| Crystal | Symmetry | Case | Theory | Mean electron mass [electron masses] |
|---|---|---|---|---|
| C$_5$H$_3$I$_2$N | Fmm2 | at p = 3 GPa | HSE06+D3 | 0.70 |